| formula | symmetry | case | theory | result |
|---|---|---|---|---|
| rhombohedral LiNbO3 | R3c | substitutional Pd impurity at the Li site, 1 in 14 | r²SCAN | energy of substitution 5.41 eV |
| (10-11)-oriented rhombohedral La-Y-Al compound LaY4Al2 surface | R-3m | 13.5 Å film | r²SCAN | DOS near E_F (about ±0.2 eV) 1.281 states/eV per atom |